Calculated properties

Zr2RhAu6 [C2/m] was studied in DFT (r2SCAN), where its R at λ = 450 nm equals 50 %, its R at λ = 550 nm equals 53 %, its R at λ = 633 nm equals 53 % and its R at λ = 650 nm equals 53 %.
Within DFT (r2SCAN), V4C3 [R-3m] is found to have a R at λ = 450 nm of 54 %, a R at λ = 550 nm of 54 %, a R at λ = 633 nm of 58 % and a R at λ = 650 nm of 59 %.
Within DFT (r2SCAN), Sr4Mg3Ir2 [C2/m] is found to have a R at λ = 450 nm of 43 %, a R at λ = 550 nm of 46 %, a R at λ = 633 nm of 54 % and a R at λ = 650 nm of 55 %.
Pd3CuGa [Cmcm] was studied in DFT (r2SCAN), where its R at λ = 450 nm equals 51 %, its R at λ = 550 nm equals 57 %, its R at λ = 633 nm equals 61 % and its R at λ = 650 nm equals 61 %.
Pu2Os3Si [R-3m] was studied in DFT (r2SCAN), where its R at λ = 450 nm equals 54 %, its R at λ = 550 nm equals 60 %, its R at λ = 633 nm equals 64 % and its R at λ = 650 nm equals 64 %.
Y4PtSe3 [Cmmm] was studied in DFT (r2SCAN), where its R at λ = 450 nm equals 26 %, its R at λ = 550 nm equals 28 %, its R at λ = 633 nm equals 23 % and its R at λ = 650 nm equals 24 %.
Within DFT (r2SCAN), Sr2Cu4AgSb3 [P-4m2] is found to have a R at λ = 450 nm of 47 %, a R at λ = 550 nm of 40 %, a R at λ = 633 nm of 47 % and a R at λ = 650 nm of 46 %.
YCuAs2 [P4/nmm] was studied in DFT (r2SCAN), where its R at λ = 450 nm equals 41 %, its R at λ = 550 nm equals 41 %, its R at λ = 633 nm equals 48 % and its R at λ = 650 nm equals 48 %.
SrAg3As2 [C2/m] was studied in DFT (r2SCAN), where its R at λ = 450 nm equals 44 %, its R at λ = 550 nm equals 41 %, its R at λ = 633 nm equals 40 % and its R at λ = 650 nm equals 40 %.
La2Ir4ZnGa3 [P-4m2] was studied in DFT (r2SCAN), where its R at λ = 450 nm equals 57 %, its R at λ = 550 nm equals 54 %, its R at λ = 633 nm equals 55 % and its R at λ = 650 nm equals 56 %.
Ca2MgAg5 [I4/mmm] was studied in DFT (r2SCAN), where its R at λ = 450 nm equals 69 %, its R at λ = 550 nm equals 60 %, its R at λ = 633 nm equals 65 % and its R at λ = 650 nm equals 68 %.
Within DFT (r2SCAN), La3Mg4Si4 [Immm] is found to have a R at λ = 450 nm of 49 %, a R at λ = 550 nm of 46 %, a R at λ = 633 nm of 43 % and a R at λ = 650 nm of 43 %.
Within DFT (r2SCAN), CaLaRh4Ge4 [P4/mmm] is found to have a R at λ = 450 nm of 44 %, a R at λ = 550 nm of 45 %, a R at λ = 633 nm of 49 % and a R at λ = 650 nm of 49 %.
Within DFT (r2SCAN), La6CuAl [I4/mmm] is found to have a R at λ = 450 nm of 62 %, a R at λ = 550 nm of 62 %, a R at λ = 633 nm of 64 % and a R at λ = 650 nm of 64 %.
Within DFT (r2SCAN), ScCu5Au6 [Cmmm] is found to have a R at λ = 450 nm of 58 %, a R at λ = 550 nm of 56 %, a R at λ = 633 nm of 61 % and a R at λ = 650 nm of 62 %.
Within DFT (r2SCAN), LaMgAu4Zn2 [R-3m] is found to have a R at λ = 450 nm of 62 %, a R at λ = 550 nm of 63 %, a R at λ = 633 nm of 70 % and a R at λ = 650 nm of 70 %.